Computed values

1. AlN, (Si$_{Al}$ + V$_{Al}$) complex, charge -1, spin 1/2, about C1 symmetry, nucleus: N with 4 Al at 1.88 to 1.90 Å, 2.9 Å from the atom with the most spin: PBEsol on HSE06 geometries isotropic ¹⁴N hyperfine coupling a 2.66 MHz, axial ¹⁴N hyperfine coupling b (A∥ = a + 2b) 1.79 MHz, quadrupole coupling eQVzz/h of ¹⁴N -0.08 MHz, net spin on the atom (in its Voronoi cell) 0.033 electrons